First-principles data

(-111) face of monoclinic-phase HfO2 hydroxylated to 2.3 terminal and 2.3 bridging OH nm⁻² with 2.3 coadsorbed H2O nm⁻², surface O atom (bonded to H and Hf, and to Mo of the adsorbate; accepting an H bond from O; level with the adsorbate-free surface's top heavy atom) beside intact adsorbed MoO2Cl2, coverage 0.76 per nm²
functional: r2SCAN+rVV10
remark: a bond of the surface opens
O–H bond length: 0.96 Å
O–Hf bond length: 2.24 Å
distance from surface O to the bonded Mo atom of the adsorbate: 2.25 Å
H···A distance as acceptor A in O–H···A: 1.59 Å